Calculated properties

r2SCAN meta-GGA gives Sc3NbAl8 [R3m] a distance between nearest aluminum atoms of 2.61 Å, a nearest-neighbour bond length d(Sc–Al) of 3.04 Å and a nearest-neighbour bond length d(Nb–Al) of 3.06 Å.
r2SCAN meta-GGA predicts that GdRh2Si2 [I4/mmm] has a nearest-neighbour bond length d(Rh–Si) of 2.39 Å and a nearest-neighbour bond length d(Gd–Si) of 3.12 Å.
r2SCAN meta-GGA gives MoNiIr2 [I4/mmm] a nearest-neighbour bond length d(Mo–Ir) of 2.67 Å and a nearest-neighbour bond length d(Ni–Ir) of 2.67 Å.
r2SCAN meta-GGA predicts that Ta2Nb3Au [P4/mmm] has a nearest-neighbour bond length d(Ta–Nb) of 2.82 Å and a nearest-neighbour bond length d(Nb–Au) of 2.88 Å.
r2SCAN meta-GGA predicts that Ni3Au2Sn2 [R-3m] has a nearest-neighbour bond length d(Ni–Sn) of 2.50 Å and a nearest-neighbour bond length d(Ni–Au) of 2.70 Å.
r2SCAN meta-GGA gives Bi2ZnTiO6 [I4mm] a nearest-neighbour bond length d(Ti–O) of 1.77 Å, a nearest-neighbour bond length d(Zn–O) of 1.88 Å and a nearest-neighbour bond length d(Bi–O) of 2.30 Å.
r2SCAN+rVV10 gives K2UPuS6 [P21/c] a nearest-neighbour bond length d(U–S) of 2.53 Å, a nearest-neighbour bond length d(Pu–S) of 2.65 Å and a nearest-neighbour bond length d(K–S) of 3.21 Å.
r2SCAN meta-GGA predicts that Ca3LaIr2 [C2/m] has a distance between nearest iridium atoms of 2.78 Å, a nearest-neighbour bond length d(Ca–Ir) of 2.93 Å and a nearest-neighbour bond length d(La–Ir) of 2.99 Å.
r2SCAN meta-GGA predicts that BaP2TeS8 [R-3] has a nearest-neighbour bond length d(P–S) of 1.99 Å, a nearest-neighbour bond length d(Te–S) of 2.70 Å and a nearest-neighbour bond length d(Ba–S) of 3.46 Å.
r2SCAN+U gives Cu3CoF8 [P1] a nearest-neighbour bond length d(Cu–F) of 1.82 Å and a nearest-neighbour bond length d(Co–F) of 1.94 Å.
r2SCAN meta-GGA predicts that CaPdSi [P213] has a nearest-neighbour bond length d(Pd–Si) of 2.31 Å and a nearest-neighbour bond length d(Ca–Si) of 3.16 Å.
r2SCAN meta-GGA gives Hf6WSb2 [P-62m] a nearest-neighbour bond length d(Hf–W) of 2.69 Å and a nearest-neighbour bond length d(Hf–Sb) of 2.96 Å.